First-principles data

## PdIn [Pm-3m], Si substituting for Pd, 1 in 16
r²SCAN results
density of states within about 0.4 eV of the Fermi level: 0.318 states/eV per atom